formula & system & functional & remark & out-of-plane IR intensity per cell [km/mol] \\
\hline
bare Mo(110) & band of the antisymmetric Mo-N stretch of N bonded to C and three Mo (the lower in wavenumber of 2 such; one mode per cell) at the reacting site after the step NMe2* → NMe* + CH3* (earlier: NMe2 is adsorbed alone), 1.1 nm² cell & PBEsol & not checked against measurements; the product may have lower forms & 0.1 \\
(2×1)-reconstructed Si(100) surface with each dimer atom capped by a single H & band of the bend of CH bonded to two C (mixed with the C-C stretch of CH bonded to two C; the 2nd highest in wavenumber of 7 such; one mode per cell) at the reacting site after the step Si-H* + CoCp2 → Si-C5H5* + CoH(C5H5), 1.2 nm² surface cell & rev-vdW-DF2 & not checked against measurements; the product may have lower forms & 0.0 \\
SiO$_{2}$ (amorphous, surface OH: 4.1 nm⁻²) & band of the Si-O stretch of OH bonded to Hf and Si (one mode per cell) at the reacting site before the step O-H* + O-HfBr3* → (O)2HfBr2* + HBr (earlier: HfBr4 binds at O-H and loses Br as HBr), 1.5 nm² surface cell & rev-vdW-DF2 & not checked against measurements; one small patch, and a learned potential made the glass & 17 \\
β-Si3N4(0001) with 6.0 NH2 and 6.0 NH per nm² & band of the antisymmetric N-H stretch of hydrogen-bonded NH2 bonded to Hf and Si (mixed with the N-H stretch of weakly hydrogen-bonded NH2 bonded to Hf and Si; one mode per cell) at the reacting site after the step N-H* + HfI4 → N-HfI3* + HI, 1.5 nm² cell & rev-vdW-DF2 & not checked against measurements; the product may have lower forms & 29 \\
InGaZnO$_{4}$ (amorphous, surface OH: 6.9 nm⁻²) & band of the O-H stretch of OH bonded to Ga (one mode per cell) at the reacting site before the step O-H* + O-SiMe2(NMe2)* → (O)2SiMe2* + HNMe2 (earlier: SiMe2(NMe2)2 binds at O-H and loses NMe2 as HNMe2), 1.2 nm² surface cell & r2SCAN+rVV10 & not checked against measurements; one small patch, and a learned potential made the glass & 1.4 \\
clean Ru(0001) surface & band of the antisymmetric deformation of CH3 bonded to three Ru (4 modes per cell) at the reacting site before the step AlMe2* → AlMe* + Me* (earlier: AlMe3 monomer dissociates at its bond to Me), 1.0 nm² surface cell & PBEsol & not checked against measurements; one Me had left the Al atom beforehand, which the equation doesn't show; other bonds also changed, which the equation doesn't show & 0.0 \\